{"formula": "gallium aluminum arsenide (GaAl2As3)", "sg": "No. 9", "case": "(010) facet, outermost layer GaAlAs2, subsurface Al2As2, from the bulk band edges", "xc": "r2SCAN", "VBM depth below vacuum [eV]": 5.47}
{"formula": "diamond cubic silicon", "case": "S-Se pair (SSi–SeSi)", "xc": "HSE06", "(+2/+1) level relative to the valence band maximum [eV]": 0.77, "(+2/+1) level's depth below the conduction band minimum [eV]": 0.37, "(+1/0) level relative to the valence band maximum [eV]": 1.01, "(+1/0) level's depth below the conduction band minimum [eV]": 0.13}